Q: What does WC give for zinc blende BeS?
A: The mean electron effective mass is 0.36 electron masses.

Task: estimate the r2SCAN result for WGeC2 in No. 160.
Answer: computed band gap 0.00 eV

Q: What does PBEsol give for HfMoCO in No. 156 (at the lattice parameters of HfMoCN)?
A: The resistivity at 300 K is 60.1 μΩ cm.

Q: What does LDA give for ScY2AlN4 in No. 65 (remark: doubtful: the gap is so narrow that the bands may be inverted)?
A: The hole mass (harmonic mean over directions) is 0.258 m_e.

Task: estimate the PET-MAD-S 1.6 (machine-learned potential) result for hexagonal Na3P in No. 194 (+2% equibiaxial strain in (0001), other strain components zero).
Answer: lowest optical phonon at the zone centre (negative if imaginary) -40.54 cm⁻¹

Task: estimate the PET-OMat-S (machine-learned potential) result for SrBi2O6 in P-31m.
Answer: lowest optical phonon at the zone centre (negative if imaginary) 81.93 cm⁻¹, mean lattice thermal conductivity at 300 K 4.593 W/(m K), lattice thermal conductivity across the c axis at 300 K 5.437 W/(m K), lattice thermal conductivity along the c axis at 300 K 2.905 W/(m K) and mean lattice thermal conductivity at 300 K with a single isotope of each element 4.600 W/(m K)

Task: estimate the PW91 result for Ti2NbC2N in No. 107.
Answer: density of states within about 0.2 eV of the Fermi level 0.352 states/eV per atom

Q: What does PBEsol+D3 give for cristobalite-type BPO4 in I-4 (+0.5% biaxial strain in the (110) plane)?
A: The computed band gap is 7.55 eV.

Task: estimate the PBEsol result for IrAgCu2 in No. 123.
Answer: density of states within about 0.2 eV of the Fermi level 0.589 states/eV per atom, mean Fermi velocity 5.025 10⁵ m/s, elastic constant C11 346.5 GPa, elastic constant C12 56.43 GPa, elastic constant C13 182.7 GPa and elastic constant C33 282.5 GPa

Q: What does PBE give for SnO2 in No. 9 (remark: doubtful: it includes the strain energy of another functional's geometry)?
A: The formation energy is -1.30 eV per atom.
In the lab, SnO2 (P42/mnm) shows a formation enthalpy of -570 kJ/mol, or -1.97 eV/atom.

Task: estimate the LDA result for B2 RbI.
Answer: mean electron effective mass 0.26 electron masses
As measured, RbI (phase not stated) has an electron mass of 0.72 m_e (polaron mass, at 5 K or lower, cyclotron resonance).

Q: What does WC give for CsBr2F in No. 123 (biaxially strained by +3% in the (001) plane)?
A: The energy relative to the unstrained cell is 4.960 meV/atom and the mean in-plane stress, positive in tension is 0.661 GPa.